First-principles data

MnP-type rhodium monosilicide by r²SCAN (remark: not checked against measurements) -> Si s contribution to the projected density of states at the Fermi level 5 %, PDOS_Si-p(E<sub>F</sub>)/ΣPDOS(E<sub>F</sub>) 20 %, Rh s contribution to the projected density of states at the Fermi level 3 %, PDOS_Rh-p(E<sub>F</sub>)/ΣPDOS(E<sub>F</sub>) 2 %, Rh-d fraction of the projected DOS at the Fermi energy 71 %
an O vacancy near the interface of SiO2 on Si(110), 3.5 Å into the amorphous SiO2 from interface 1, at a site bonded to 2 Si by HISS (remark: one site in one model; one charge is only metastable; the same calculation in HSE06 missed its lab check) -> Fermi energy relative to the Si VBM at which charge states +1 and 0 are equally stable -1.57 eV